First-principles data

CrRh3 [Pm-3m] was studied in DFT (r2SCAN) (remark: doubtful), where its lowest optical phonon at the zone centre (negative if imaginary) equals 170.3 cm⁻¹.